Calculated properties

Q: What does rVV10 give for C7H4BrNS (P21, no. 4) (remark: without LO-TO splitting)?
A: The highest phonon wavenumber at q = 0 (without LO–TO splitting) is 3169 cm⁻¹.

Q: What does MACE-MPA-0 (machine-learned potential) give for PuCo2Si2 (plutonium cobalt silicide) (Fmmm, no. 69) (+2.25% uniaxial strain along [100])?
A: The cell volume per atom is 15 Å3/atom.

Q: What does PBEsol give for Y4Au3Zn (P4/mmm)?
A: The cell volume per atom is 22 Å3/atom.

Task: estimate the SevenNet-l3i5 (machine-learned potential) result for BeSiSb2 (Amm2, no. 38).
Answer: E_form 0.1 eV/atom